First-principles data

Cs<sub>3</sub>SO<sub>4</sub>Br (#215); GGA-PBEsol; volume 29.8 Å^3/atom
V8W (I4/mmm); HSEsol; volume 13.0 Å^3/atom